Computed values

At the r²SCAN level, Mg₂Sc₂Zr₆C₃N₇ (P3̄m1, trigonal) shows a net magnetic moment μ of 0.00 μB per atom.
At the r²SCAN level, LiAl₂TaW₂N₆ (Cmc2₁, orthorhombic) shows a net magnetic moment μ of 0.00 μB per atom.
According to r²SCAN, Ba2Pt2Al (Fdd2) has a net magnetic moment μ of 0.00 μB per atom.
At the r²SCAN+rVV10 level, GeSi14C15 (Cm) shows a net magnetic moment μ of 0.00 μB per atom.
According to r²SCAN, Ti₃SnC (Cmcm, orthorhombic) has a net magnetic moment μ of 0.00 μB per atom.
At the r²SCAN+U level, MoO3 (I-43m) shows a net magnetic moment μ of 0.00 μB per atom.
According to r²SCAN, CaV₃Sb₄ (Fmmm, orthorhombic) has a net magnetic moment μ of 0.00 μB per atom.
At the GGA-PBEsol level, NaMg₄Ta₄WRu₂ (P4/mmm, tetragonal) shows a net magnetic moment μ of 0.00 μB per atom.
At the r²SCAN+rVV10 level, Tl3In(PO4)4 (P2/m) shows a net magnetic moment μ of 0.00 μB per atom.
According to r²SCAN, HfTi₂N₃ (C2/c, monoclinic) has a net magnetic moment μ of 0.00 μB per atom.
According to r²SCAN+rVV10, Ta₁₀Mo₇S₂ (I4/mmm, tetragonal) has a net magnetic moment μ of 0.00 μB per atom.
At the r²SCAN level, Mg₂Pd₆B (P6̄2m, hexagonal) shows a net magnetic moment μ of 0.00 μB per atom.
At the r²SCAN level, K₂Sn₂W₃O₁₂ (I2₁3, cubic) shows a net magnetic moment μ of 0.00 μB per atom.
According to r²SCAN, Pb15TcO16 (I4mm) (remark: the magnetic order is undecided) has a net magnetic moment μ of 0.09 μB per atom.
According to r²SCAN, Ni₂₀Zn₃B₆ (Fm3̄m, cubic) has a net magnetic moment μ of 0.00 μB per atom.
According to r²SCAN, NaCaVO₄ (Cmcm, orthorhombic) has a net magnetic moment μ of 0.00 μB per atom.
According to r²SCAN+rVV10, Rh₃PdIn₄ (I4/mmm, tetragonal) has a net magnetic moment μ of 0.00 μB per atom.
At the r²SCAN+rVV10 level, GdIn₁₅Ge₈Te₄₈ (P1, triclinic) (remark: the magnetic order is undecided) shows a net magnetic moment μ of 0.10 μB per atom.
At the r²SCAN level, Y₂MgPtW₂O₁₂ (P2₁, monoclinic) shows a net magnetic moment μ of 0.00 μB per atom.
At the HSE level, NaAlGeO₄ (I4̄, tetragonal) shows a net magnetic moment μ of 0.00 μB per atom.
At the r²SCAN+rVV10 level, CdIn₂GeN₄ (Pmn2₁, orthorhombic) shows a net magnetic moment μ of 0.00 μB per atom.
At the r²SCAN+rVV10 level, Y₄Th₂Zr₃O₁₄Br₂F₂ (P3̄m1, trigonal) shows a net magnetic moment μ of 0.00 μB per atom.
At the r²SCAN+rVV10 level, KGaTa₃WTe₄ (Immm, orthorhombic) shows a net magnetic moment μ of 0.00 μB per atom.
According to r²SCAN+rVV10, Sr20Ag33 (Immm) has a net magnetic moment μ of 0.00 μB per atom.